Simulation summary

Ba₂Sr₄Bi₃O₂ (space group I4/mmm, no. 139) by WC -> volume per atom 31.9 Å^3/atom